DFT results

ScSI in Pmmn was studied in LDA, where its mean atomic volume equals 27.4 Å^3/atom.
Within LAK, Ti2Ag in I4/mmm is found to have a mean atomic volume of 18.1 Å^3/atom.